Formula, System, Theory, Remark, Result
MgCl2 layer stacked antiparallel on GaS and sliding from the AbbA BaC to the AbbA CbA configuration, "sites lettered from the bottom, anions in capitals, strained to a common lattice", LDA, not checked against measurements, peak interlayer shear stress (out of AbbA BaC stacking) 229 MPa
bilayer of WSiGeN4 (N-Ge-N-W-N-Si-N from the bottom) on MoSi2N4 sliding from AbBcBbA BcCaCcB to AbBcBbA CaAbAaC stacking, "sites lettered from the bottom, anions in capitals, strained to a common lattice", LDA, not checked against measurements, peak interlayer shear stress (out of AbBcBbA BcCaCcB stacking) 534 MPa